N on O's site in amorphous Ga-Zn oxide (Ga:Zn = 1:2), at an O site originally bonded to Ga at 1.83 Å, Ga at 1.85 Å, Zn at 1.99 Å, Fermi level at the conduction band minimum, against ½N2 and ½O2 by DD-PBE0 (remark: a learned potential made the glass; not checked against measurements, and a related check on crystals missed; one site in one model) → formation energy of the defect in the +1 charge state 6.90 eV, formation energy of the defect in the -1 charge state 2.77 eV
adsorbed SiHBr on Si-terminated tetragonal WSi2(112) by r²SCAN+rVV10//rev-vdW-DF2 (remark: the same calculation in rev-vdW-DF2 missed its lab check; the surface itself rearranges) → energy of formation from SiH4(g), HBr(g) and H2(g) -1.70 eV
a-InGaZnO4 with interstitial O, local structure when q = 0: peroxide unit, one O bound to Ga/In at 1.91/2.63 Å, the other to In/In at 2.17/2.24 Å, EC − EF = 0, energy referred to ½O2 by DD-PBE0 (remark: a learned potential made the glass; not checked against measurements, and a related check on crystals missed; a single hole may be bound too weakly; one site in one model; includes a lasting rearrangement of the glass; a lower form of another sort isn't counted) → formation energy of the defect in the -1 charge state -0.12 eV
Ni(NO) adsorbed on the Al/Ni termination of NiAl(110) by RPBE//rev-vdW-DF2 (remark: the same calculation in rev-vdW-DF2 missed its lab check) → formation energy ΔEf with respect to solid nickel and gaseous NH3, H2O and H2 2.95 eV